Ti4Ni4Ge7 (I4/mmm) by r²SCAN (remark: metallic, and in good metals electrons carry most of the heat) -> bulk over shear modulus 1.85, longitudinal sound speed 6.09 km/s, transverse sound speed 3.42 km/s, mean sound speed 3.80 km/s, Debye temperature 470 K, minimum lattice thermal conductivity 1.2 W/(m K)
Mn2Pd8Pt (C2/m) by r²SCAN -> states at the Fermi level 0.94 per eV per atom
FrAuI2Cl (I4/mmm) by r2SCAN+rVV10 -> field gradient Vzz (Cl) 20.3 ×10²¹ V/m², field gradient's asymmetry (Cl) 0.00, quadrupole coupling size (Cl) 40.2 MHz, highest NQR line (Cl) 20.1 MHz
La2Pd6Si (P-3m1) by r²SCAN -> electrons per atom (filled shells, La 5d) 2.0, band centre from the Fermi level (filled shells, La 5d) -3.05 eV, electrons per atom (filled shells, La 4f) 0.2, band centre from the Fermi level (filled shells, La 4f) -2.63 eV, electrons per atom (filled shells, Pd 4d) 9.3, band centre from the Fermi level (filled shells, Pd 4d) -3.32 eV
TiV2Cl6 (C2/m) by r2SCAN+U+rVV10 -> hole density of states mass 13 m_e, effective density of valence states at 300 K 1.2e+21 per cm³, distance to the next valence band of its spin 0.08 eV
Ba3Au4In4 (I-43m) by r²SCAN -> wavelength (dip in reflectance) 650 nm, reflectance (dip in reflectance) 46 %
Hf6MnFe5 (Immm) by r²SCAN -> plasma frequency 3.98 eV, rms Fermi velocity 6.59 ×10⁵ m/s, resistivity times mean free path 20.6 ×10⁻¹⁶ Ω m², lowest plasma frequency 3.82 eV, highest plasma frequency 4.05 eV, resistivity times mean free path along best axis 19.7 ×10⁻¹⁶ Ω m²
CsNa2Bi (Pmmn) by r²SCAN -> r2SCAN gap without the coupling 0.46 eV
Sc6MgIr5 (Immm) by r²SCAN -> interband ε2 (3 eV) 8.9, interband ε2 (5 eV) 15
NaLuBeSe3 (Cmcm) by r2SCAN shifted to the HSE06 gap -> onset of direct absorption at 1 per μm 3.12 eV, calculated onset above band gap 0.15 eV, onset of direct absorption at 10 per μm 3.68 eV, direct absorption at 589 nm 0.00 per μm, efficiency of an ideal solar cell 0.5 μm thick by direct absorption 3.2 %
Ca2Fe2O5 (Ima2) by r2SCAN+U -> bulk over shear modulus 2.17, longitudinal sound speed 7.39 km/s, transverse sound speed 3.95 km/s, mean sound speed 4.41 km/s, Debye temperature 567 K, minimum lattice thermal conductivity 1.6 W/(m K)
Ra5SiI5 (C2/m) by r2SCAN+rVV10 -> states at the Fermi level 0.38 per eV per atom
Pt9ZnSn2 (P4/mmm) by r²SCAN -> mean Bader basin volume (Pt) 17.0 Å³, mean Bader basin volume (Zn) 9.9 Å³, mean Bader basin volume (Sn) 13.4 Å³
Mo3SeCl7 (P3m1) by HSE -> calculated band gap 2.39 eV
RhPdCuGa (F-43m) by r²SCAN -> bulk modulus 197 GPa
KAg2SbS4 (I-42m) by r2SCAN+rVV10 -> density 4.26 g/cm³